Q: What does QSGW give for orthorhombic SnSe (Pnma, orthorhombic) (cell and ions relaxed in r2SCAN+rVV10)?
A: The computed smallest direct band-gap energy E_g,dir is 1.71 eV.
In the lab, it shows a smallest direct gap of 1.2 eV (orthorhombic, 300 K).